Simulation summary

* MgAlAsSe (R3m), temperature: 300, mass of: Mg, mass: 54.9: Boltzmann equation in PET-MAD, on a structure that the potential relaxed and DFT didn't, with Mg's mass set to 54.9 mean lattice thermal conductivity at 300 K by the Boltzmann equation in a learned potential, with one element's mass changed 15.22 W/(m K), lattice thermal conductivity in its best direction at 300 K by the Boltzmann equation in a learned potential, with one element's mass changed 18.42 W/(m K), lattice thermal conductivity in its worst direction at 300 K by the Boltzmann equation in a learned potential, with one element's mass changed 8.83 W/(m K), ratio of the best direction's lattice thermal conductivity to the worst's at 300 K by the Boltzmann equation in a learned potential, with one element's mass changed 2.09, mean lattice thermal conductivity with one isotope of each element at 300 K by the Boltzmann equation in a learned potential, with one element's mass changed 15.78 W/(m K), mean width of the phonons, as a share of their frequency, at 300 K by the Boltzmann equation in a learned potential, with one element's mass changed 0.61 %